Simulation summary

1. Mg7ZnS8 [P3m1]: MACE-MPA-0 (machine-learned potential) energy of mixing from ZnS and MgS in the P63mc structure 3.857 meV/atom
2. ordered Mg0.125Zn0.875S [P3m1]: PBE+D3 (remark: doubtful: it includes the strain energy of another functional's geometry) energy of mixing from ZnS and MgS in the P63mc structure 10.30 meV/atom
3. ZnMg5S6 [P31m]: PET-OMat-S (machine-learned potential) energy of mixing from ZnS and MgS in the P63mc structure 5.629 meV/atom